| Formula | System | Method | Remark | Gallium 2p core-level binding energy minus its mean value in the film without defects [eV] |
|---|---|---|---|---|
| amorphous InGaZnO4 | Ga atom (neighbours O at 1.89, 1.91, 1.96, 1.98 and 2.13 Å; nearest metal Ga at 3.14 Å), defect-free, quenched sample 5 | HSE06 ΔSCF on r²SCAN geometries | not checked against measurements; a learned potential made the glass | 0.40 |